Computed values

1. lone Ti adatom on a suspended 1H-MoS2 sheet, one layer thick, where the three S columns around one ring are vacant: RPBE on r2SCAN+rVV10 geometries (remark: not checked against measurements; assumes that the spin changes freely; leaving the opening costs more) through-sheet diffusion barrier from where the atom lands 2.03 eV
2. Na adatom on a free-standing 1T-SnS2 monolayer with a nearest-neighbour S divacancy across the layer, one vacancy in the top and one in the bottom face: rev-vdW-DF2 on r2SCAN+rVV10 geometries (remark: not checked against measurements) through-sheet diffusion barrier from where the atom lands 1.34 eV
3. Bi (single atom) / free-standing pristine 1L 1T-ZrS2: HSE06+rVV10 on r2SCAN+rVV10 geometries (remark: not checked against measurements; may not be converged) through-sheet diffusion barrier from where the atom lands 3.52 eV
4. one Ga atom on free-standing monolayer 1H-NbS2 with one S vacancy in the upper face: rev-vdW-DF2 (remark: not checked against measurements) Ea for penetration of the sheet from above, from the landing site 3.12 eV, through-sheet diffusion barrier from below, starting at the landing site 3.38 eV
5. Ni single atom on freestanding graphene with a one-hexagon pore whose 6 edge atoms are singly passivated by H: r2SCAN+rVV10 (remark: not checked against measurements) through-sheet diffusion barrier from where the atom lands 0.87 eV
6. one Fe atom on a free-standing 1H-WSe2 monolayer with a top-bottom Se vacancy pair at the closest possible separation: r2SCAN+rVV10 (remark: not checked against measurements; assumes that the spin changes freely; leaving the opening costs more) through-sheet diffusion barrier from where the atom lands 1.91 eV
7. one Cs atom on free-standing monolayer h-BN with a single B vacancy: r2SCAN+rVV10 (remark: not checked against measurements) through-sheet diffusion barrier from where the atom lands 8.10 eV
8. one Ti atom on free-standing pristine monolayer h-BN, at 4% biaxial tension: rev-vdW-DF2 on r2SCAN+rVV10 geometries (remark: not checked against measurements; assumes that the spin changes freely) through-sheet diffusion barrier from where the atom lands 2.98 eV
9. one Pt atom on unsupported monolayer 1H-MoS2 with a 21.8° tilt boundary of pentagon-heptagon pairs, Mo-Mo bonded: RPBE on r2SCAN+rVV10 geometries (remark: not checked against measurements; leaving the opening costs more) through-sheet diffusion barrier from where the atom lands 1.75 eV
10. individual Bi atom on a free-standing 1H-WSe2 monolayer in which O occupies one Se site of the upper Se plane: rev-vdW-DF2 on r2SCAN+rVV10 geometries (remark: not checked against measurements; assumes that the spin changes freely) Ea for penetration of the sheet from above, from the landing site 5.90 eV, through-sheet diffusion barrier from below, starting at the landing site 5.74 eV
11. one Pt atom on free-standing monolayer h-BN with a four-atom hole (one B and its three neighbours): r2SCAN+rVV10 (remark: not checked against measurements; the atom falls into the opening, which then holds it; leaving the opening costs more) through-sheet diffusion barrier from where the atom lands 0.00 eV
12. one Re atom on free-standing monolayer h-BN with a single B vacancy whose 3 rim atoms are replaced by O: r2SCAN+rVV10 (remark: not checked against measurements; the top is a crossing of two electronic states; a trap on the path costs more to leave; assumes that the spin changes freely) through-sheet diffusion barrier from where the atom lands 1.80 eV